HfI4 adsorbed on Si(100)-(2×1), with one OH and one H on each dimer, and every OH on the same side of the row, coverage 0.85 per nm², intact
functional: r2SCAN+rVV10
remark: not checked against measurements
adsorption energy (negative if bound): -1.08 eV

HF on fluorinated α-Al$_{2}$O$_{3}$(0001) with 5.1 nm⁻² terminal F and 5.1 nm⁻² bridging F, intact molecule, surface coverage 0.73 nm^-2
functional: HSE06-D3//r2SCAN+rVV10
remark: not checked against measurements; a bond of the surface opens
adsorption energy (negative if bound): -0.72 eV